formula, space group, theory, remark, formation enthalpy [eV atom⁻¹]
CuInI4 (copper indium iodide), No. 12, r²SCAN, doubtful: it includes the strain energy of another functional's geometry, -0.59
Mg2Zn3Te5 (magnesium zinc telluride), No. 44, HSE, -, -0.77
CaCoCuSi2 (calcium cobalt copper silicide), No. 119, WC, doubtful: it includes the strain energy of another functional's geometry, -0.49
PtTeSe4, No. 12, rVV10, -, -0.12
Fe2InSi, P4/mmm, HSE, doubtful: the cell isn't fully relaxed, 0.23
TiRhAgAl, I-4m2, r2SCAN+rVV10, -, -0.36
NiSnN2 (nickel tin nitride), No. 122, MACE-MPA-0 (machine-learned potential), -, 0.39
C6H4F8N2O6, P-1, r²SCAN, doubtful: it includes the strain energy of another functional's geometry, -0.86
intermetallic Ca2Ir2In, No. 71, PET-OMAD-S (machine-learned potential), -, -0.43
Na2SrBe2F8 (sodium strontium beryllium fluoride), No. 166, HSE, -, -3.42
BiTaO4 (bismuth tantalum oxide), No. 12, HSE06+D3(BJ), doubtful: it includes the strain energy of another functional's geometry, -1.92
intermetallic HfMoNb, No. 156, HSE, doubtful: it includes the strain energy of another functional's geometry, -0.01
NiCrF5 (nickel chromium fluoride), No. 15, GGA-PBEsol, -, -2.11
CuAlSe2, R3m, optB88-vdW, -, -0.60
CdHgSSe, No. 46, LDA, -, -0.42
intermetallic Au3AgBi2In2, No. 8, MS0, doubtful: it includes the strain energy of another functional's geometry, -0.05
LaH2Cl, No. 166, LDA, doubtful: it includes the strain energy of another functional's geometry, -1.40
Mg2SbP3, No. 36, rVV10, doubtful: it includes the strain energy of another functional's geometry, -0.27
intermetallic NbMn4Mo5, No. 123, PET-OMat-S (machine-learned potential), -, 0.11
Sn4SSeTe2, C2/m, LAK, doubtful: it includes the strain energy of another functional's geometry, -0.20
NaIn3Sb2Te2, P-4m2, GGA-PBEsol, -, -0.28
intermetallic MgPdGa, No. 14, GGA-PBEsol, -, -0.52
intermetallic Y3Pt2Ni3, No. 189, HSE, doubtful: it includes the strain energy of another functional's geometry, -0.81
Cs2SrZn2S4 (cesium strontium zinc sulfide), No. 12, LDA, doubtful: it includes the strain energy of another functional's geometry, -1.38